First-principles data

r2SCAN+rVV10 run on (2×2) phase of fcc-site O on Ir(111) at 1/4 ML coverage, surface Ir atom (bonded to H and 9 Ir; 1.2 Å below the adsorbate-free surface's top heavy atom) beside intact adsorbed SiH3(NEt2), adsorption density 0.98 nm⁻² (remark: at best metastable, as a reacted form is lower) finished: Ir–H bond length = 1.83 angstrom, bond distance R(Ir–Ir) = 2.72 angstrom